When orthorhombic Rb<sub>2</sub>WClI<sub>2</sub>Br<sub>3</sub> in Fmm2 is calculated with DFT-r2SCAN, the average distance from I to the nearest atom is 2.755 Å.